* MgO4Zn3 (No. 9): r²SCAN lattice constant a 6.483 Å, lattice constant b 11.23 Å, lattice constant c 6.110 Å
* As3PSi2Zn2 (No. 5), substitutional germanium impurity at the phosphorus site, 1 in every 4 substituted: r²SCAN lattice constant a 12.25 Å, lattice constant b 5.563 Å, lattice constant c 5.533 Å, mean distance from the doped site to its 4 nearest neighbours 2.400 Å, change in volume per atom 0.978 %
* Co2Si2Zr (No. 139), substitutional sodium impurity at the zirconium site, 1 in every 5 substituted: r²SCAN lattice constant a 3.738 Å, lattice constant c 9.594 Å, mean distance from the doped site to its 16 nearest neighbours 2.975 Å, change in volume per atom 0.941 %
* Ag2MgSe4Te (No. 74): GGA-PBEsol lattice constant a 7.817 Å, lattice constant b 7.924 Å, lattice constant c 11.15 Å, density 6.576 g/cm³, mean distance to the nearest neighbour 2.758 Å, shortest distance between two atoms 2.728 Å
* MnRh3Ti4 (No. 123): GGA-PBEsol lattice constant a 2.949 Å, lattice constant c 12.83 Å, density 8.260 g/cm³, mean distance to the nearest neighbour 2.612 Å, mean distance from Rh to its 14 nearest neighbours 2.831 Å
* CsCl-type CuGd: GGA-PBEsol lattice constant a 3.445 Å, density 8.964 g/cm³, mean distance to the nearest neighbour 2.984 Å, shortest distance between two atoms 2.984 Å; vs measured: a = 3.501 Å (CsCl type, 298 K)
* CHf6N6Zr (No. 160): r²SCAN lattice constant a 3.217 Å, lattice constant c 55.24 Å
* GeSi3Sn (No. 166), substitutional antimony impurity at the tin site, 1 in every 6 substituted: r²SCAN lattice constant a 4.043 Å, lattice constant c 49.50 Å, mean distance from the doped site to its 4 nearest neighbours 2.584 Å, change in volume per atom -0.170 %
* Bi2Ti (No. 140): r²SCAN lattice constant a 7.023 Å, lattice constant c 5.895 Å, density 10.64 g/cm³, mean distance to the nearest neighbour 3.004 Å, shortest distance between two atoms 2.947 Å
* Co5Pt2 (No. 12): GGA-PBEsol lattice constant a 8.121 Å, lattice constant b 3.602 Å, lattice constant c 5.761 Å, density 13.64 g/cm³, mean distance to the nearest neighbour 2.524 Å, β of the conventional cell 98.47 °
* Al4GaN5 (No. 71): HSE lattice constant a 2.877 Å, lattice constant b 4.068 Å, lattice constant c 14.39 Å, density 4.883 g/cm³, mean distance to the nearest neighbour 2.018 Å, shortest distance between two atoms 2.006 Å
* Al4PAs3 (R3m): r²SCAN lattice constant a 3.977 Å, lattice constant c 38.97 Å